Simulation summary

[r2SCAN molecular dynamics] bare monoclinic HfO2(-111), one impact of a neutral 5 eV F atom, incident along the normal, on a line that passes 0.80 Å from O 1.2 Å below the top and 1.59 Å from Hf 1.2 Å below the top, slab at 0 K, at the moment of the greatest force on the projectile (remark: one trajectory, not a mean): force experienced by the projectile = 13.5 eV/Å, internuclear distance between the projectile and the closest O atom = 1.67 Å, depth z of the projectile (z = 0 at the topmost host atom, z > 0 below) = 0.27 Å
[PBE0-D3(BJ)//ωB97X-D3(BJ)] dissociative electron attachment to gas-phase O2CH yielding CO2⁻ + H, parent molecule: the neutral radical of the formato ligand (remark: not checked against measurements): 0 K thermochemical threshold energy = 0.01 eV
[DD-RSH-CAM] rutile TiO2 [P42/mnm], Cr on Ti's site: minimum Cr–O interatomic distance in charge state -1 = 1.99 Å, off-center displacement of Cr (charge state -1) = 0.00 Å, minimum Cr–O interatomic distance in charge state -2 = 1.96 Å, off-center displacement of Cr (charge state -2) = 0.02 Å
[ωB97M-V//ωB97X-D3(BJ)] the gas-phase dissociation AcOnBu⁺ (rearranged) → CH3CH2CH2CH2OCO⁺ + CH3, parent molecule: butyl acetate (remark: not checked against measurements): 0 K dissociation energy = 1.94 eV